Calculated properties

Q: What does rev-vdW-DF2 give for the neutral Pt vacancy (site 3 of 3) in tetragonal La2ScPt4Al3 (P-4m2, No. 115) (30-atom cell, from the pure elements) (remark: doubtful: it includes the strain energy of another functional's geometry)?
A: The ΔEf is 3.3 eV.

Task: estimate the mBEEF result for Ag on the Zn site in trigonal CaMgZn2Al2 (P-3m1, No. 164) (1 in 12) (remark: doubtful: it includes the strain energy of another functional's geometry).
Answer: ΔE_sub -0.4 eV